Calculations on hexagonal perovskite barium nickel trioxide (element: O) with r²SCAN+U yield a surface oxygen vacancy formation energy of 1.40 eV.